Simulation summary

1. Al3GaNPAs2 (Cm, No. 8): MGGAC onset energy of strong light absorption (abs. coeff. 10/μm) 3.275 eV, R at 589 nm 23.76 %, index of refraction n for 589 nm light 2.901, extinction coefficient at 589 nm 0.050, index of refraction n for 193 nm light 2.242, extinction coefficient at 193 nm 2.523
2. CdO (P3m1): DFT-r2SCAN onset energy of strong light absorption (abs. coeff. 10/μm) 1.778 eV, R at 589 nm 13.75 %, index of refraction n for 589 nm light 1.984, extinction coefficient at 589 nm 0.544, index of refraction n for 193 nm light 1.721, extinction coefficient at 193 nm 0.584 [measured: CdO (monteponite (halite type), Fm-3m): refractive index = 2.49 (at 589 nm)]
3. InAl5As4P2 (P3m1): WC onset energy of strong light absorption (abs. coeff. 10/μm) 2.636 eV, R at 589 nm 33.55 %, index of refraction n for 589 nm light 3.747, extinction coefficient at 589 nm 0.136, index of refraction n for 193 nm light 1.123, extinction coefficient at 193 nm 2.571
4. ordered SrHf0.5Ti0.5O3 (P4/mmm, No. 123), pressurized to 2.5 GPa: DFT-PBEsol onset energy of strong light absorption (abs. coeff. 10/μm) 3.186 eV, R at 589 nm 18.37 %, index of refraction n for 589 nm light 2.500, extinction coefficient at 589 nm 0.004, index of refraction n for 193 nm light 2.590, extinction coefficient at 193 nm 0.943
5. cubic RbCdF3 (Pm-3m, No. 221): GW (G0W0 from r2SCAN) onset energy of strong light absorption (abs. coeff. 10/μm) 8.345 eV, R at 589 nm 3.168 %, index of refraction n for 589 nm light 1.433, extinction coefficient at 589 nm 0.000, index of refraction n for 193 nm light 1.522, extinction coefficient at 193 nm 0.000
6. IrAsTe (Pca21), -1.5% uniaxial strain along [010]: r2SCANh onset energy of strong light absorption (abs. coeff. 10/μm) 2.454 eV, R at 589 nm 41.50 %, index of refraction n for 589 nm light 4.620, extinction coefficient at 589 nm 0.061, index of refraction n for 193 nm light 2.004, extinction coefficient at 193 nm 2.823
7. SrO2 (Pnma, No. 62), +0.8% isotropic strain within the (001) plane: DFT-PBEsol onset energy of strong light absorption (abs. coeff. 10/μm) 5.410 eV, R at 589 nm 7.994 %, index of refraction n for 589 nm light 1.788, extinction coefficient at 589 nm 0.000, index of refraction n for 193 nm light 2.114, extinction coefficient at 193 nm 0.238
8. Na2CdBr4 (Cmmm), -2.25% uniaxial strain along [001]: Hartree-Fock onset energy of strong light absorption (abs. coeff. 10/μm) 11.49 eV, R at 589 nm 4.044 %, index of refraction n for 589 nm light 1.503, extinction coefficient at 589 nm 0.000, index of refraction n for 193 nm light 1.572, extinction coefficient at 193 nm 0.000